First-principles data

Formula & Symmetry & System & Theory & Remark & Result \\
\hline
wurtzite GaN & P63mc & Be on Ga's site next to Sc on Ga's site, charge 0, Cs symmetry, local vibrational mode: the 5th highest of 5, in a phonon gap & r2SCAN & - & fraction of the mode's kinetic energy localized on the defect's Be atom 0.43; squared amplitude of the normalised mass-weighted eigenvector on one N atom at a distance of 1.67 Å from the defect Be 0.24; squared amplitude of the normalized mass-weighted eigenvector on a N atom close to the defect 0.06; squared amplitude of the normalised mass-weighted eigenvector on one N atom at a distance of 1.71 Å from the defect Be 0.04; squared amplitude of the normalised mass-weighted eigenvector on one N atom at a distance of 1.70 Å from the defect Be 0.04; vibration angle of the defect's Be atom with respect to the c-axis 42 deg \\
single Co adatom on the Ta(110) surface whose outermost layer is one-quarter Pd & - & - & transition-state theory on PBEsol with r2SCAN+rVV10's prefactor & not checked against measurements; functionals disagree on its spin; the added element's arrangement is assumed; the prefactor is assumed, and may be tenfold off & atomic exchange rate per path, adatom with surface atom, at 25 °C 17 s⁻¹; atomic exchange rate per path, adatom with surface atom, at 100 °C 3200 s⁻¹; atomic exchange rate per path, adatom with surface atom, at 250 °C 1.3e+06 s⁻¹; atomic exchange rate per path, adatom with surface atom, at 400 °C 3.5e+07 s⁻¹ \\